Calculated properties

Crystal; Space group; Method; Calculated least direct gap [eV]
Ca1 O5 Te2; P2_1/c; PBEsol; 3.29